Simulation summary

TPSS predicts that CaSn2Te3 (space group P-3m1) has a formation energy of -0.77 eV per atom.

PET-OMAD-S (machine-learned potential) predicts that Be₂Cd₂ZnHgS₆ (space group Cm) has a formation energy of -0.64 eV per atom.